wurtzite GaN, Ni incorporated on the Ga sublattice, q = -1, S = 2/2, n_def = 1×10²⁰ cm⁻³, without phonon–carrier scattering, orientational average | HSE06 (partly with r2SCAN force constants) + T-matrix and Boltzmann transport (remark: the same calculation in r2SCAN missed its lab check on dopants that give free carriers; the defect's scattering is probably a little low; leaves out scattering by the defect's spin or reorientation; from a small supercell, whose images affect the defect strongly) | lattice thermal conductivity at 200 K: 182 W/(m K) | lattice thermal conductivity at 400 K: 103 W/(m K) | lattice thermal conductivity at 600 K: 73.2 W/(m K)
4H-SiC, pair made of F incorporated on the C sublattice and the Si vacancy, 4H structure, net charge -2, near-Cs geometry, strictly C1 | RPBE at r2SCAN's lattice | bond length F-Si (at the defect): 1.656 Å
amorphous CaMgSi2O6, reaction Si-O + NH3 → Si-NH2 + H-O of one molecule with one Si-O bond, mean over 3 typical bonds | rev-vdW-DF2 on r2SCAN+rVV10 geometries (remark: the same calculation in r2SCAN+rVV10 missed its lab check on reaction energies; a learned potential made the glass; the search is unsure in glasses with a metal; at some sites it includes a lasting rearrangement of the glass) | reaction energy (from the free gas and the empty glass, negative if favourable): 1.13 eV
bare Mo(110), band of the twist of NH2 bonded to two Mo (one mode per cell) at the reacting site before the step NH2* → NH* + H* (earlier: NH2 is adsorbed alone), 1.1 nm² cell | r2SCAN+rVV10 (remark: such values missed their lab check in r2SCAN+rVV10) | harmonic wavenumber: 636 cm-1 | harmonic wavenumber with D in place of H: 451 cm-1
vacant O site near the boundary between Al2SiO5 and GaN(0001), a-Al2SiO5/GaN(000-1) N-face, interface 2, 4.8 Å into the a-Al2SiO5, site bonded to 3 Al, E_F = E_VBM(GaN), O2 molecule reference | HSE06 (remark: one site in one model; not checked against measurements) | formation energy (charge +1): 3.17 eV
cubic SrTiO3 (Pm-3m) with La on 12.5% of the Sr sites (2.1×10²¹ cm⁻³), periodic array of neutral dopants, at the undoped r2SCAN lattice, no spin-orbit coupling | TASK on r2SCAN geometries (remark: not checked against measurements; forms that distort the whole host were lower) | mean energy of the La f level in the conduction band (above the valence band edge): 5.48 eV | bottom of the La f level in the conduction band (above the valence band edge): 5.20 eV | top of the La f level in the conduction band (above the valence band edge): 5.61 eV | filling of the La f level in the conduction band: 0.0 % | share on La of the La f level in the conduction band: 82 %
hexagonal La2O3 (P-3m1), Ge on La's site, net spin 0 μB at charge -1 and 1 μB at charge -2 | DD-r2SCAN (remark: one charge is never the lowest (negative U); one vibration describes it poorly; such values missed their lab check) | Huang Rhys factor (charge -1, from the geometry of charge -2): 74 | effective phonon energy (charge -1, along the -1/-2 configuration coordinate): 26 meV | effective phonon energy (charge -2, along the -1/-2 configuration coordinate): 19 meV
RP-structured Ca5Hf4O13, zero applied stress | r2SCAN+rVV10 (remark: not checked against measurements) | energy relative to 4 perovskite CaHfO3 + 1 rock-salt CaO: 298.5 meV per formula unit
H in place of one Al atom 4.3 Å below the Al/Rh-terminated RhAl(110) surface, H sits at the side of the vacancy, whose formation is included | rev-vdW-DF2 | height of H above the clean surface's top atoms: -3.25 Å | displacement of H from the lattice site: 1.06 Å | distance from H to the nearest Rh: 1.74 Å | Bader charge of H: -0.09 e | largest displacement of a host atom: 0.08 Å
AlH(CH3)2* → AlH(CH3)* + CH3* on Al-terminated RuAl(100) with 11.2 CO nm⁻² preadsorbed, 1.07 nm² surface supercell | harmonic transition-state theory on rev-vdW-DF2 (remark: this method missed its lab check on clean surfaces' barriers; the layer rearranges into a higher form than its reference, and a lower one may exist; an adsorbed state may be short-lived; the barrier may be too low, as DFT didn't follow the whole path) | log10 of the backward rate constant in s⁻¹ (300 °C, per site at unit coverages): 4.1
transfer of one hydrogen atom from SiH3Cl* to the surface, leaving SiH2Cl*, on Cl-modified NiSi(111) (Ni/Si-terminated, 6.9 preadsorbed Cl/nm²), 1.16 nm² surface supercell | harmonic transition-state theory on r2SCAN+rVV10//rev-vdW-DF2 (remark: the same calculation in rev-vdW-DF2 missed its lab check on clean surfaces' barriers) | log10 of the forward rate constant in s⁻¹ (200 °C): 6.2 | log10 of the forward rate constant in s⁻¹ (300 °C): 7.1 | log10 of the forward rate constant in s⁻¹ (400 °C): 7.7
two-step (AB) thermal ALD of W on single-crystal W(110), A = W(CH3)6, B = H2O2, doses: 10 Pa for 2 s then 100 Pa for 10 s, with 5 s purges | a mean-field microkinetic model on rev-vdW-DF2 (worse than guessing on published processes) (remark: this model missed its lab check; the model has no sink for the precursor's carbon, so any that stays limits growth; no sign that the precursor is stable; saturation is unsure, as dense layers rebuild the surface; rests on which adsorbates are assumed to crowd each other; the precursor may go on decomposing, so the real window may end far lower; the film may be impure) | highest temperature of the ALD window (scanned from 50 to 400 °C): 400 °C
N/Ag(111) with 6.9 N atoms nm⁻² adsorbed on the originally clean surface, reaction 1/2 N2(g) → N(surface), surface unit cell of 0.86 nm² | r2SCAN+rVV10 (remark: this method missed its lab check; a rebuilt layer, which a real surface needn't reach) | mean reaction energy (from zero up to this coverage): 2.44 eV | mean reaction energy (from 4.6 per nm² up to this coverage): 2.10 eV
α-cristobalite SiO2(101) with 4.9 single silanols per nm², band of the rock of CH3 bonded to C (mixed with the rock of CH2 bonded to C and O; the 3rd highest in wavenumber of 3 such; one mode per cell) at the reacting site after the step O-H* + SiMe3(OEt) → O-SiMe2(OEt)* + CH4, 1.6 nm² cell | rev-vdW-DF2 (remark: not checked against measurements; the product may have lower forms) | infrared intensity (per cell, field normal to the surface): 2.5 km/mol
clean Si(111)-2×2 with adatoms, reaction P(SiH3)3(g) → P(SiH3)2* + SiH3* (dissociative adsorption; P(SiH3)2 goes to the Si adatom and SiH3 to the Si rest atom) at an adatom and the nearest rest atom (bare Si and bare Si), 1.54 nm² cell | transition-state theory on r2SCAN+rVV10 (remark: this method missed its lab check on barriers; a spin crossing wasn't calculated; the surface has already gained unpaired spins) | log10 of the rate constant of crossing the barrier in s⁻¹ (from the adsorbed state, 400 °C): 10.8 | log10 of the rate constant of crossing the barrier in s⁻¹ (from the adsorbed state, 600 °C): 11.0 | log10 of the rate constant of crossing the barrier in s⁻¹ (from the adsorbed state, 800 °C): 11.2 | log10 of the rate constant of crossing the barrier in s⁻¹ (from the adsorbed state, 1000 °C): 11.3
gaseous Mn(NH2)(CO)3, name: amidotricarbonylmanganese | B2GP-PLYP-D3(BJ)//ωB97X-D3(BJ) (remark: not checked against measurements; the double hybrid and the other functionals disagree; spin-contaminated) | adiabatic electron affinity: 0.66 eV | anion vertical detachment energy: 0.98 eV
beta-Si3N4, pair made of C incorporated on the Si sublattice and Ti incorporated on the Si sublattice, charge -1, spin 1/2, about Cs symmetry, nucleus: N with 1 C at 1.34 Å, 1 Si at 1.71 Å and 1 Ti at 1.99 Å, 1.99 Å from the atom with the most spin | HSE06 (remark: the sign means little, as η is near 1) | quadrupole coupling eQVzz/h of ¹⁴N: 3.23 MHz | field-gradient asymmetry η: 0.94
the aqueous cleavage of the Si-O bond of Si(OSiH3)F2-OSiH3 (a cluster model of SiO2) by water, 4 further explicit waters, in pure water, associative path | r2SCAN-D4/SMD//B3LYP-D4 (remark: this method missed its lab check; the change with temperature is unreliable) | log10 of the Eyring rate per bond in s⁻¹ (80 °C, in pure water): 5.0 | log10 of the Eyring rate per bond in s⁻¹ (160 °C, in pure water): 4.7
amorphous indium gallium zinc oxide with an atomic ratio of In:Ga:Zn = 2:3:1, In atom (bonded to 5 O at 2.07 to 2.24 Å), defect-free, melt-quenched sample 4 | HSE06 on r2SCAN geometries (remark: such values missed their lab check, which had only other elements; a learned potential made the glass) | quadrupole coupling C_Q of ¹¹⁵In: 343 MHz
InGaZnO4 (space group R3m) doped with 1.4×10²¹ cm⁻³ Ce on 11.1% of the In sites, non-SOC calculation, crystal with distinct Ga and Zn layers, ordered array of charge-neutral dopants, undoped lattice constants from r2SCAN | LAK on r2SCAN geometries (remark: not checked against measurements; dopant states pin the Fermi level, so the carrier count is an estimate) | mean energy of the lowest majority-spin Ce f level in the conduction band (above the valence band edge): 2.80 eV | bottom of the lowest majority-spin Ce f level in the conduction band (above the valence band edge): 2.78 eV | top of the lowest majority-spin Ce f level in the conduction band (above the valence band edge): 2.80 eV | filling of the lowest majority-spin Ce f level in the conduction band: 82 % | share on Ce of the lowest majority-spin Ce f level in the conduction band: 97 %
orthorhombic Sb2Se3, vanadium incorporated on the Sb sublattice, 4c Wyckoff site, 5 Se neighbors, mean distance 2.84 Å | r2SCAN+rVV10 with HSE06 band edges (remark: less sure for a partly filled d or f shell; a charge may not be stable; this method missed its lab check) | transition level above valence band (+2/+1): 0.28 eV | transition level below conduction band (+2/+1): 1.13 eV
2H-WSe2 (#194), pair made of P incorporated on the Se sublattice and the Se vacancy, 2H polytype, at the measured lattice, charge -1, C1 symmetry, local vibrational mode: the 2nd highest of 3 | RPBE | harmonic wavenumber: 342 cm-1
cyclo[CH2CH2CH2CH2CHCH](ads) → cyclo[CH2CH2CH2CHCHCH](ads) + H(ads) on Si/Ti-terminated TiSi2(131) (C54 structure, axes a < b < c) | optB88-vdW//rev-vdW-DF2 (remark: the same calculation in rev-vdW-DF2 missed its lab check) | activation barrier from the adsorbed reactant: 0.41 eV | energy of the transition state relative to the gas-phase reactant: -0.76 eV
amorphous InZnO_x (In/Zn = 1/5), O atom (bonded to 1 In and 2 Zn; to 1 In and 3 Zn without the defect; 1.73 Å from the defect) at interstitial H (charge +1; as a hydroxyl; nearest metals Zn at 2.2 Å, Zn at 2.4 Å, Zn at 2.6 Å, Zn at 2.7 Å and In at 2.8 Å) | r²SCAN (remark: not checked against measurements; a learned potential made the glass; without the cell's charged background, about 0.2 eV higher per unit of positive charge; with the core hole its sign may differ) | initial-state O 1s binding-energy shift (relative to its element's mean in the defect-free film): -0.39 eV | initial-state O 1s binding-energy shift (relative to the same atom without the defect): -0.21 eV
the reaction N2H4* + Cl* → NH2NH* + HCl* on Rh(211) precovered with 5.6 Cl per nm², 1.07 nm² cell | rev-vdW-DF2 (remark: not checked against measurements) | reaction energy (each species adsorbed separately): 0.75 eV
reaction 6 AlH3(N(CH3)3)(g) + PtF6(g) → Pt(s) + 6 AlF(g) + 6 N(CH3)3(g) + 9 H2(g) | RPBE//rev-vdW-DF2 (remark: this method missed its lab check, putting depositions too far uphill) | electronic reaction energy: -9.47 eV | reaction free energy with each gas at 1 bar (200 °C): -18.97 eV | reaction free energy with each gas at 1 bar (300 °C): -20.81 eV | reaction free energy with each gas at 1 bar (400 °C): -22.65 eV
4H-SiC (P63mc) with Cd on 2.78% of the C sites (1.3×10²¹ cm⁻³), periodic array of neutral dopants, site beside 4 Si (hexagonal), at the undoped r2SCAN lattice, site symmetry 3m, no spin-orbit coupling | LAK on r2SCAN geometries (remark: not checked against measurements; another form is close in energy, and other methods may prefer it) | theoretical mean energy of the majority-spin Cd p level in the gap (above the valence band edge): 2.09 eV | theoretical bottom of the majority-spin Cd p level in the gap (above the valence band edge): 1.68 eV | theoretical top of the majority-spin Cd p level in the gap (above the valence band edge): 2.68 eV | filling of the majority-spin Cd p level in the gap: 74 % | share on Cd of the majority-spin Cd p level in the gap: 29 %
rutile TiO2, pair made of Al incorporated on the Ti sublattice and an interstitial H atom, charge +1, spin 1/2, about C1 symmetry, nucleus: O with 2 Ti at 1.85 to 2.06 Å and 1 Al at 1.95 Å, 2.68 Å from the atom with the most spin | PBEsol on HSE06 geometries | isotropic ¹⁷O hyperfine coupling a: -4.70 MHz | axial ¹⁷O hyperfine coupling b (A∥ = a + 2b): -5.44 MHz | net spin on the atom (in its Voronoi cell): 0.034 electrons
the reaction Si3H8* → SiH3SiH2* + SiH3* on Ru/Si-terminated CsCl-type RuSi(110) precovered with 6.2 CO per nm², 0.97 nm² cell | rev-vdW-DF2 (remark: this method missed its lab check on clean surfaces' barriers; the barrier may be too high, as the path starts above the reactants' lowest state; the saddle has no imaginary mode on a rigid slab; the surface itself rearranges; the clean surface was searched harder than the layer) | energy of the transition state less that on the clean surface, both relative to the gas: 2.52 eV
InAlP2 (P-4m2), interstitial Mn | r2SCAN with HSE06 band edges (remark: a lower state may be missing; such peaks were too low in GaN) | emission peak if radiative (hole capture at charge +1): 1.29 eV
amorphous In-Ga oxide (In:Ga = 1:5), Ga atom (bonded to 5 O; 3.38 Å from the defect) at an O vacancy holding one H (charge -1; as H on metal; the missing O was bonded to 1 In and 2 Ga; nearest metals Ga at 1.4 Å, Ga at 1.6 Å, In at 2.4 Å, Ga at 2.8 Å and Ga at 3.4 Å) | r²SCAN (remark: such values missed their lab check; a learned potential made the glass; metals trap two of the electrons, and in HSE06 such forms are almost never as stable as charge +1) | quadrupole coupling C_Q of ⁷¹Ga: -16.6 MHz | field-gradient asymmetry η: 0.36
Pd in place of one Si atom 4.4 Å below the Co/Si-terminated CoSi(100) surface | BEEF-vdW on rescaled rev-vdW-DF2 geometries (remark: the same calculation in rev-vdW-DF2 missed its lab check on pure metals; the clean slab may be magnetic) | substitution energy (Pd taken from solid Pd, Si returned to solid Si): 2.25 eV